1. CO adsorbed on Si-terminated IrSi(011) (b < a < c) precovered with 2.5 Cl nm⁻², 1.57 nm² surface supercell: r²SCAN+rVV10//rev-vdW-DF2 (remark: the same calculation in rev-vdW-DF2 missed its lab check on clean surfaces) E_ads (negative if bound) -1.73 eV, ΔΔE_ads vs. clean surface (positive = weaker binding) -0.10 eV
2. In-Gd co-doped wurtzite AlN with 8.33% In and 8.33% Gd on the cation sites, relaxed lattice parameters and positions (zero stress), one Al40In4Gd4N48 SQS, no configurational averaging: r²SCAN+rVV10 (remark: not checked against measurements) cell length a 3.199 Å, cell length c 5.105 Å
3. amorphous SnO2, reaction Sn-O + H2 → Sn-H + H-O of one molecule with one Sn-O bond, at one 2.03 Å bond picked as typical, with the attacked Sn bonded to 6 O, and the leaving O to 3 Sn at angles of 107° and 127° to the bond: r²SCAN+rVV10 (remark: a learned potential made the glass; reducing the cations instead may be far more favourable; the attacked bond doesn't fully break) calculated electronic gap of the cell at k = 0 in the transition state (TS) 1.41 eV, calculated band gap Eg of the simulation cell (Γ point, product) 1.42 eV
4. α-cristobalite SiO2(101) with 4.9 Q3 silanols (single Si-OH) per nm², reaction O-V(NMe2)3* + H2O + H2O → O-V(NMe2)2(OH)* + HNMe2 + H2O (co-reactant's ligand exchange; following O-H* + V(NMe2)4 → O-V(NMe2)3* + HNMe2; the grafted V is bonded to one O of the surface), surface cell area 1.63 nm²: ωB97M-V//r²SCAN+rVV10 (remark: r2SCAN+rVV10 missed its lab check on barriers; the reference surface isn't in its lowest form; the reference surface relaxed to a lower form) energy barrier measured from the adsorbed state 0.38 eV, ETS − E(separated reactants) -0.14 eV, reverse barrier from the adsorbed products 1.00 eV, overall activation energy, largest rise from any state to a later one, with desorption included 1.03 eV
5. interstitial O atom near the interface of a Si2N2O layer on Si(001), 4.4 Å inside a-Si2N2O from interface 1, Si coordination number 2 (q = 0) and 3 (q = -2): DFT-r2SCAN (remark: one site in one model; a metastable level in HSE06; not converged with the cell's size; the same calculation in HSE06 missed its lab check) thermodynamic transition level ε(-1/-2) relative to the Si valence band maximum 0.15 eV
6. reaction Ru(hfac)2(CO)2(g) + 4 N2H4(g) → Ru(s) + 6 HCN(g) + 6 CO(g) + N2(g) + 12 HF(g), hfac: hexafluoroacetylacetonate: rev-vdW-DF2 (remark: this method missed its lab check, putting depositions too far uphill) ΔE_elec of reaction 6.79 eV, Gibbs free energy change at 200 °C for gaseous reactants and products each at 1 bar -9.87 eV, Gibbs free energy change at 300 °C for gaseous reactants and products each at 1 bar -12.98 eV, Gibbs free energy change at 400 °C for gaseous reactants and products each at 1 bar -16.08 eV
7. clean Ge(001)-2×1, reaction SiF4(g) → SiF3* + F* (dissociative adsorption; the two halves go to the two atoms of one dimer) at whichever two nearby dimer atoms give the lowest path (bare Ge and bare Ge), 2.56 nm² cell: transition-state theory on r²SCAN+rVV10 (remark: this method missed its lab check on barriers) log10 r (r in s⁻¹ per free site), from the gas phase at 1 Torr and 300 °C -2.4, log10 r (r in s⁻¹ per free site), from the gas phase at 1 Torr and 400 °C -1.8, log10 r (r in s⁻¹ per free site), from the gas phase at 1 Torr and 500 °C -1.3, base-10 logarithm of the rate constant (s⁻¹) at 300 °C, with the adsorbed state as the initial state 5.0, base-10 logarithm of the rate constant (s⁻¹) at 400 °C, with the adsorbed state as the initial state 5.9, base-10 logarithm of the rate constant (s⁻¹) at 500 °C, with the adsorbed state as the initial state 6.6
8. bare monoclinic HfO2(-111), surface O atom (bonded to 3 Hf, and to Hf of the adsorbate; 1.3 Å below the adsorbate-free surface's top heavy atom) beside the adsorbed product of the step Hf(NMe2)3* → Hf(NMe2)2* + NMe2* (earlier: Hf(NMe2)4 dissociates at its bond to NMe2), coverage 0.76 per nm²: r²SCAN on r²SCAN+rVV10 geometries (remark: the product may have lower forms) Q_Bader of O (ground state) -1.33 e, atoms-in-molecules (AIM) charge on O with the core vacancy present and its charge counted -0.82 e